We ran r2SCAN meta-GGA on Al2NP (P3m1) (-0.75% biaxial strain in the (0001) plane) and found that its strain-induced change in total energy is 1.351 meV per atom and its ⟨σ∥⟩ (tension positive) is -1.953 GPa.
When Ga3Bi2InN6 (#157) is calculated with DFT (PBEsol), the density of states within about 0.4 eV of the Fermi energy is 0.088 states/eV per atom.